Simulation summary

Task: estimate the DFT (LDA) result for Zr2MnS4 in Fd-3m (no spin) (remark: doubtful: it includes the strain energy of another functional's geometry).
Answer: total energy relative to the ferromagnetically initialized calculation 783.9 meV per Mn atom

Task: estimate the DFT-HSE06 result for CdMnSSe in Pmm2 (nonmagnetic calculation) (remark: doubtful: it includes the strain energy of another functional's geometry).
Answer: total energy relative to the ferromagnetically initialized calculation 3947 meV per Mn atom

Task: estimate the DFT-HSE06 result for GaMn2Nb in Fm-3m (magnetic moments reversed on every other (001) plane) (remark: doubtful).
Answer: total energy relative to the ferromagnetically initialized calculation 494.7 meV per Mn atom

Q: What does BLYP give for Ca2MnSe3 in Cmcm (nonmagnetic calculation) (remark: doubtful: it includes the strain energy of another functional's geometry)?
A: The total energy relative to the ferromagnetically initialized calculation is 2002 meV per Mn atom.

Task: estimate the r2SCAN+rVV10 result for CdMnNbO6Zn in P1 (magnetic moments reversed on every other (001) plane) (remark: doubtful: it includes the strain energy of another functional's geometry).
Answer: total energy relative to the ferromagnetically initialized calculation -0.57 meV per Mn atom

Q: What does vdW-DF2 give for Br5IMg2Mn in Cm (magnetic moments reversed on every other (001) plane) (remark: doubtful: it includes the strain energy of another functional's geometry)?
A: The total energy relative to the ferromagnetically initialized calculation is -3.08 meV per Mn atom.

Task: estimate the DFT-HSE06 result for Mn2HfTeO8 in Cmmm (no spin) (remark: doubtful: it includes the strain energy of another functional's geometry).
Answer: total energy relative to the ferromagnetically initialized calculation 2237 meV per Mn atom

Task: estimate the DFT-HSE06 result for Al2B2Mn3 in Cmmm (magnetic moments reversed on every other (100) plane) (remark: doubtful: it includes the strain energy of another functional's geometry).
Answer: total energy relative to the ferromagnetically initialized calculation 19.56 meV per Mn atom

Task: estimate the optB86b-vdW result for GaMnSn in I4/mmm (nonmagnetic calculation) (remark: doubtful: it includes the strain energy of another functional's geometry).
Answer: total energy relative to the ferromagnetically initialized calculation 232.6 meV per Mn atom

Task: estimate the LAK result for F6Mn2Pb in P-31m (magnetic moments reversed on every other (0001) plane) (remark: doubtful: it includes the strain energy of another functional's geometry).
Answer: total energy relative to the ferromagnetically initialized calculation -0.63 meV per Mn atom

Q: What does RPA@r2SCAN give for MnO4 in P2/m (no spin) (remark: doubtful: it includes the strain energy of another functional's geometry)?
A: The total energy relative to the ferromagnetically initialized calculation is 413.6 meV per Mn atom.

Q: What does r2SCAN-L give for AlMn2Si in I4/mmm (nonmagnetic calculation) (remark: doubtful: it includes the strain energy of another functional's geometry)?
A: The total energy relative to the ferromagnetically initialized calculation is 353.9 meV per Mn atom.